formula; space group; theory; calculated lowest direct bandgap [eV]
AgYS2; R-3m; DFT-HSE06; 3.333